{"compound": "vacuum-separated HfO2 (110) slab containing 6 cation planes and constructed from the tetragonal structure (space group P42/nmc)", "system": "indexing cell 3.6 Å × 3.6 Å × 5.2 Å, HF uptake of 2 per 26 Å² per side", "method": "r2SCAN+rVV10", "remark": "not checked against measurements; it may have no barrier to the lower form; sensitive to the arrangement of H; only metastable; the k-mesh can miss a band edge", "electron affinity (from the bulk band edge, mean of both faces) [eV]": 2.30}